{"compound": "single Co-for-Cu substitution in the uppermost atomic plane of Cu(111)", "method": "BEEF-vdW on rescaled rev-vdW-DF2 geometries", "remark": "the same calculation in rev-vdW-DF2 missed its lab check on pure metals", "substitution energy relative to bulk Cu and ferromagnetic bulk Co [eV]": 0.92}
{"compound": "zinc blende Zn0.67Mg0.33O with In on 8.33% of the cation sites and compensating vacancies on 4.17% of the cation sites", "system": "stress-free, one quasi-random Zn26Mg16In4O48 cell", "method": "r²SCAN+rVV10", "average Bader charge of Zn [e]": 1.27, "average Bader charge of Mg [e]": 1.73, "average Bader charge of In [e]": 1.81, "average Bader charge of O [e]": -1.41}
{"compound": "Ti₅Si₃(0001) slab with one Mo atom substituted at the Ti site 3.8 Å below its Si/Ti-terminated surface", "method": "rev-vdW-DF2", "Mo height above the topmost atoms of the clean surface [Å]": -3.84, "Mo off-centering distance [Å]": 0.01, "closest molybdenum–titanium contact distance [Å]": 2.54, "closest molybdenum–silicon contact distance [Å]": 2.59, "atoms-in-molecules (AIM) charge of molybdenum [e]": -0.10, "largest atomic displacement in the host lattice [Å]": 0.05}
{"compound": "interfacial Hf in the Cu(111)/Ta-TaN(0001) coincidence interface (Ta-terminated TaN, WC structure type)", "system": "A = 0.66 nm² per solute, coincidence lattice of 4:3 surface meshes, azimuthal rotation 30°, TaN strained by -0.6% and -0.6%", "method": "DFT-PBEsol", "remark": "the same calculation in r2SCAN missed its lab check; an idealized interface, with no sites tried inside the TaN; the conductor would break within itself first", "change in ideal work of separation per segregant atom, Rice-Wang thermodynamic model, segregant on the TaN fracture surface (negative if embrittling) [eV]": 0.67}
{"compound": "(001)-oriented monoclinic HfO₂ on amorphous SiO₂", "system": "Si atom (bonded to 3 O at 1.62 to 1.71 Å and 1 Si at 2.36 Å; 1.4 Å from the defect's centre; 1.5 Å into the amorphous SiO2 from the interface) at an O vacancy (charge 0; 2.0 Å into the amorphous SiO2 from the interface) in a stack", "method": "r²SCAN ΔSCF on HSE06 geometries", "remark": "atoms' shifts narrowly missed their lab check; one small model of the interface; the frozen core made Si's shifts 12% too large in test molecules", "silicon 2p binding energy minus its average over the interior of the amorphous SiO₂ lacking the defect [eV]": -1.64}
{"compound": "bare β-Ga₂O₃ (010) surface", "system": "Cl atom (in BCl2; bonded to B) of reacted BCl3 (split into BCl2 (on Ga and O) and Cl (on Ga)), 0.73 nm⁻² coverage", "method": "r²SCAN+rVV10", "remark": "the surface is metastable, as it has a lower form; other products may be lower", "Cl–B bond length [Å]": 1.81, "Δz above the uppermost heavy atom of the adsorbate-free surface [Å]": 2.3}
{"compound": "Pt* on Si-terminated PtSi(011) (b < a < c) pre-covered with 5.1 Cl nm⁻²", "system": "slab cell with a surface area of 1.58 nm²", "method": "rev-vdW-DF2", "remark": "the surface itself rearranges", "net Bader charge of the adsorbate [e]": -0.83, "adsorption-induced work function shift Δφ [eV]": 0.03, "highest adsorbate normal-mode frequency (harmonic approximation) [cm-1]": 126}
{"compound": "gaseous MoCpBr(CO)2", "method": "r²SCAN-D4//ωB97X-D3(BJ)", "singlet–triplet splitting E(T) − E(S) [kJ mol⁻¹]": 6.6}
{"compound": "cubic Si", "space_group": "Fd3̄m, #227", "system": "beryllium interstitial at the 90° Shockley partial, Burgers vector 1/6⟨112⟩, line along ⟨110⟩, glide plane (111), core structure: glide set, with the single-period reconstruction, one defect per 15.4 Å of line", "method": "DFT-r2SCAN", "remark": "not checked against measurements", "ε(+2/+1) − E_VBM in the bulk [eV]": 0.14, "ε(+1/0) − E_VBM in the bulk [eV]": 0.55}
{"compound": "gas-phase dissociative electron attachment e⁻ + GaMe3(py) → GaMe3⁻ + pyridine", "system": "py: pyridine", "method": "r²SCAN-D4//ωB97X-D3(BJ)", "remark": "not checked against measurements", "thermochemical threshold Eth(0 K) [eV]": 0.86}
{"compound": "non-crystalline In–Ga–Zn oxide with [In]:[Ga]:[Zn] = 5:1:3", "system": "O atom (neighbours Zn at 1.90 Å (which has 4 O), In at 2.07 Å (5 O), In at 2.11 Å (5 O); 2.89 Å from the defect) at an O vacancy (charge +2; the missing O was bonded to 3 In and 1 Zn; nearest metals Zn at 2.1 Å, In at 2.5 Å, In at 2.6 Å, In at 2.8 Å and Zn at 3.1 Å)", "method": "r²SCAN with a full core hole", "remark": "such values missed their lab check; a learned potential made the glass; includes a lasting rearrangement of the glass", "O K-edge NEXAFS onset shift referenced to the same atom without the defect [eV]": -0.62, "O K-edge XAS spectral centroid relative to that of the same atom in the absence of the defect [eV]": 0.19}
{"compound": "InN(101̄0) surface without adsorbates", "system": "reaction GeH4(g) → GeH3* + H* (dissociative adsorption; GeH3 goes to the In atom and H to the N atom) at two bonded surface atoms (bare In and bare N), in-plane supercell area 1.61 nm²", "method": "r²SCAN+rVV10", "remark": "not checked against measurements", "E_ads before reaction (negative = bound) [eV]": -0.44, "energy of reaction, from isolated reactants to product [eV]": -2.57}
{"compound": "rutile SnO₂, clean (110) surface", "system": "ordered monolayer of C6H6O (R-OH → RO* + H*, R = phenyl, H* on a surface anion), molecular coverage 4.66 nm⁻², 2 per periodic cell", "method": "optB88-vdW on rev-vdW-DF2 geometries", "remark": "this kind of calculation missed its lab check; sensitive to the slab's thickness; such changes were mostly too negative; may be far off, as the layer closes the slab's gap", "work function change upon coating (vacuum level shift, no band bending) [eV]": -2.52}
{"compound": "monoclinic Al₇BN₈", "space_group": "Cm, #8", "system": "barium incorporated on the aluminum sublattice, ordered-alloy cell, site 4b, N coordination number 4, mean interatomic distance to these N atoms 1.90 Å", "method": "DD-RSH-CAM", "remark": "a lower state may be missing; this method missed its lab check on levels", "E_ZPL (electron capture, initial charge 0) [eV]": 3.79, "dFC (electron capture, initial charge state 0) [eV]": 0.78, "mean energy of the phonons coupled to electron capture by a center of charge 0 [meV]": 77, "S (Huang–Rhys, lower bound) for e⁻ capture at q = 0": 10.0, "configuration-coordinate crossing-point barrier for electron capture by the 0 charge state [eV]": 2.93, "peak emission energy Eem for electron capture at charge 0 (if radiative) [eV]": 3.02}
{"compound": "single Cu adatom on clean GaAs(110)", "method": "HSE06//r²SCAN+rVV10", "remark": "the same calculation in r2SCAN+rVV10 missed its lab check on barriers; the adatom is metastable, as it's lower once it enters or rearranges the surface; the program warned about an electronic state", "adatom migration barrier for hopping in the second most favorable direction [eV]": 0.524}
{"compound": "2H-WSe₂", "system": "nitrogen incorporated on the selenium sublattice, 2H polytype, at the measured lattice, charge -1, C3v symmetry, local vibrational mode: the 2nd highest of 3, mainly a stretch of W-N, degenerate", "method": "DFT-r2SCAN", "fractional contribution of the defect's nitrogen atom to the kinetic energy of the mode": 0.96, "fraction of the mode's kinetic energy on a W atom 2.02 Å from the defect's N atom": 0.03, "angle of the mode eigenvector to the crystallographic c axis at the defect's nitrogen atom [degrees]": 36}